Calculated properties

Mn5O6 in C2/m, No. 12 was studied in r²SCAN, where its formation energy equals -2.0 eV per atom.

Within HSE, Mg5Se4I2 in P-3m1 is found to have a calculated least direct gap of 3.45 eV.

Within GGA-PBE, Fe3Co3As2S in P-62m is found to have a formation energy of -0.1 eV per atom.

Within r²SCAN, SnGe8Si in P1 (no spin) is found to have a formation energy of 0.0 eV per atom.

SrCa2TeO6 in P21/c, No. 14 (no spin) was studied in r²SCAN, where its bulk modulus equals 108 GPa.

CaNiF6 in R-3, No. 148 was studied in r²SCAN, where its density equals 4.02 g/cm³ and its cohesive energy equals 4.17 eV/atom.

Within HSEsol, KCaP in P4/nmm, No. 129 is found to have a calculated band gap of 2.4 eV.

Within r²SCAN, Pa2GeAsTe2 in P42/mmc is found to have a volume of 25 Å³ per atom.